Computed values

Formula	System	Functional	Remark	¹⁷O quadrupole coupling constant (C_Q) [MHz]	Quadrupolar asymmetry parameter ηQ
a-InGaZnO4	O atom (bonded to 2 In and 1 Ga; 3.65 Å from the defect) at interstitial H (charge +1; as a hydroxyl; nearest metals In at 2.3 Å, Ga at 2.4 Å, In at 2.5 Å, Ga at 2.6 Å and Ga at 2.9 Å)	DFT (r2SCAN)	such values missed their lab check; a learned potential made the glass	4.09	0.13